Simulation summary

At the r²SCAN level, AgCo2Cu (space group R3m) shows an atomic volume of 12.7 Å³ per atom.